First-principles data

At the DFT-r2SCAN level, a (001)-oriented Bi$_3$MnNb$_{12}$O$_{36}$ surface [P1, No. 1] (remark: may be polar) shows a surface energy of 0.94 J m-2.
At the DFT-r2SCAN level, a (110)-oriented Fe$_3$Ir surface [Fm-3m, No. 225] shows a surface energy of 2.53 J m-2.